P63mc GaN(11-20) on P21 HfZrO4(10-2) [ferroelectric hafnia (210)] by r2SCAN+rVV10 -> work of separation per unit area 1.62 J m-2, minimum atom–atom distance between film and substrate 1.90 angstrom, interface dipole potential step ΔV 0.699 eV
hexagonal InGaO₃(112̄0)/cubic PbS(100) by r2SCAN+rVV10 -> work of separation per unit area 1.37 J m-2, minimum atom–atom distance between film and substrate 2.43 angstrom, interface dipole potential step ΔV 0.367 eV
fluorite ThO₂(110)/cubic BaSnO₃(110), coincidence cell 4 by r2SCAN+rVV10 -> work of separation per unit area 1.74 J m-2, minimum atom–atom distance between film and substrate 2.03 angstrom, interface dipole potential step ΔV -1.70 eV
I4/mcm CuAl2(211) on I4/m Ti5Te4(100), fit 3 by r2SCAN+rVV10 -> work of separation per unit area 0.758 J m-2, minimum atom–atom distance between film and substrate 2.53 angstrom, Φ(film) − Φ(substrate) 0.490 eV
P63/mmc BN(0001) on I-42d CuInS2(110), fit 2 by r2SCAN+rVV10 -> work of separation per unit area 0.269 J m-2, minimum atom–atom distance between film and substrate 3.27 angstrom, interface dipole potential step ΔV -0.240 eV
tetragonal TeO₂(110)/trigonal Sm₂O₂S(0001) by r2SCAN+rVV10 -> work of separation per unit area 0.763 J m-2, minimum atom–atom distance between film and substrate 2.19 angstrom, interface dipole potential step ΔV 0.0590 eV
P4/mmm FePt(100) on Pnma YAlO3(001) by r2SCAN+rVV10 (remark: this method failed a lab check: work of separation) -> work of separation per unit area 1.66 J m-2
cubic GaAs(110)/rhombohedral CdCN₂(112̄0) by r2SCAN+rVV10 -> work of separation per unit area 0.997 J m-2, minimum atom–atom distance between film and substrate 2.00 angstrom, interface dipole potential step ΔV 1.14 eV
Fm-3m Ag(111) on Fm-3m K2Pt(111) by r2SCAN+rVV10 (remark: this method failed a lab check: work of separation) -> work of separation per unit area 1.01 J m-2
cubic RuS₂(100)/orthorhombic SrZrO₃(010) by r2SCAN+rVV10 -> work of separation per unit area 1.03 J m-2, minimum atom–atom distance between film and substrate 2.37 angstrom, interface dipole potential step ΔV 0.300 eV
cubic TiN(100)/tetragonal TiAlN₂(001) [rock salt (100)], coincidence cell 3 by r2SCAN+rVV10 -> work of separation per unit area 1.36 J m-2, minimum atom–atom distance between film and substrate 2.10 angstrom, Φ(film) − Φ(substrate) 1.18 eV
tetragonal InGaAs₂(100) [zincblende (110)]/cubic SrSe(100) by r2SCAN+rVV10 -> work of separation per unit area 0.386 J m-2, minimum atom–atom distance between film and substrate 2.80 angstrom, interface dipole potential step ΔV 1.07 eV
Pt(001) bonded to X1 oxyorthosilicate-structured La₂SiO₅(1̄01) by r2SCAN+rVV10 (remark: this method failed a lab check: a work of adhesion's change between two substrates) -> interface separation energy 1.21 J m-2, Wad (capped at 2γ_metal) 1.21 J m-2, Young's contact angle 121 °
cubic HoTl(110)/hexagonal Ru(0001), coincidence cell 4 by r2SCAN+rVV10 -> work of separation per unit area 3.45 J m-2, minimum atom–atom distance between film and substrate 2.59 angstrom, Φ(film) − Φ(substrate) -1.35 eV
anti-Ruddlesden–Popper Ca₄Bi₂O(001)/chalcopyrite AgInTe₂(001) by r2SCAN+rVV10 -> work of separation per unit area 0.705 J m-2, minimum atom–atom distance between film and substrate 2.85 angstrom, interface dipole potential step ΔV -1.25 eV
rhombohedral BaTiF₆(101̄0)/ferroelectric orthorhombic HfO₂(100) by r2SCAN+rVV10 -> work of separation per unit area 1.33 J m-2, minimum atom–atom distance between film and substrate 1.85 angstrom, interface dipole potential step ΔV -0.723 eV